DFT results

crystal  space group  case  method  result
WTl₆O₁₂  R-3, No. 148  start: r²SCAN  G₀W₀@r2SCAN  least direct gap by G0W0 from r2SCAN 1.27 eV; excess of the least direct gap over the band gap by G0W0 from r2SCAN 0.00 eV
Ca3AgAl3Ge2  P-62m  -  r2SCAN  bulk modulus 64 GPa